Calculated properties

## zinc-blende SiGe in F-43m, Sb on Si's site next to Sn on Ge's site, an ordered alloy, charge +1, atom: Ge with 3 Si at 2.38 to 2.39 Å and 1 Sb at 2.60 Å, 2.6 Å from the defect
PBEsol ΔSCF on r²SCAN geometries results
remark: such values missed their lab check; one k-point can split like atoms by about 0.3 eV
Ge 2p BE shift vs. pristine crystal: 0.47 eV

## SiO2 on Si0.75Ge0.25(001) strained to Si, Ge atom (bonded to 4 Si at 2.41 to 2.70 Å; 2.1 Å from the defect's centre; 7.4 Å into the Si0.75Ge0.25 from the interface) at a Ge vacancy (charge -2; 6.3 Å into the Si0.75Ge0.25 from the interface) in a stack
HSE06 ΔSCF results
remark: atoms' shifts narrowly missed their lab check; one small model of the interface; the alloy is an ordered stand-in
Ge 2p chemical shift relative to the same atom in the absence of the defect: -1.09 eV